Simulation summary

| Formula | Space group | System | Method | Remark | Result |
|---|---|---|---|---|---|
| orthorhombic lanthanum cuprate | - | Sc dopant on a La site (Sc_La), on 1 of 8 sublattice sites | r2SCAN | - | lattice constant a 5.342 Å; lattice constant b 13.10 Å; lattice constant c 5.387 Å; change in volume per atom -1.129 % |
| germanium monoxide (GeO) | Imm2 | - | r²SCAN+rVV10 | - | volume 19.8 Å³ per atom |
| Cu₂SiS₃ | Cmc2₁ | Fe dopant on a Si site (Fe_Si), on 1 of 6 sublattice sites | TASK | doubtful: the moment doesn't fit the electron count, so bands are partly filled on this k-mesh | net spin moment of the cell 4.204 μB; largest spin moment on one atom 3.607 μB |
| Ag2Te2Se | C2/m | (100) surface, 6.9 Å film | mBEEF | - | work function 4.74 eV |
| Ti₂SiO₆ | Cc | - | optB88-vdW | doubtful: it includes the strain energy of another functional's geometry | energy of mixing from SiO2 and TiO2 in the C2/c structure 13.54 meV/atom |
| SiGe | P3m1 | Sb substituting for Ge (site 1 of 3), 1 in 12 | PBEsol | - | substitution energy 0.90 eV |
| Ni₂Co₄Fe | R3m | - | MEAM (force field) | - | bulk modulus 220 GPa |
| Ge2TeSe4S2 | Cm | - | rev-vdW-DF2 | - | volume 23.7 Å³ per atom |
| Bi₂Cu₂LaS₂O₄ | I4/mmm | neutral antisite Cu on the S sublattice (Cu_S), vs. pure elements, 33 atoms/cell | r²SCAN+D3(BJ) | - | formation energy 2.67 eV |
| Pd₆YSb₄ | P-6m2 | neutral Sb vacancy (V_Sb) (6-fold site), periodic cell with 33 atoms | r2SCAN | - | mean outward shift of the defect site's first shell of neighbours -0.228 Å; largest shift of a host atom 0.936 Å |
| PtS₂Cl₂ | C2/m | - | vdW-DF2 | doubtful | hole mass (harmonic mean over directions) 0.594 m_e |
| (010) MoWZrN₂ surface | Cc | 5.2 Å thick film | TM | - | work function 3.42 eV |
| D019 Ir₃W | - | Zn dopant on an Ir site (Zn_Ir), on 1 of 18 sublattice sites | HSE06 | - | substitution energy 0.95 eV |
| Co₂Mn₅ | C2/c | - | r2SCAN | - | lowest optical phonon at the zone centre (negative if imaginary) 146.0 cm⁻¹ |
| (001) Ag₄BaAs₂ surface | P4₂/mnm | 8.6 Å thick film | PBEsol | - | surface energy 0.77 J/m² |
| BiSbTe₃ | Pmn2₁ | sheet, 1-layer | HSE06+D3 | - | calculated band gap 1.25 eV |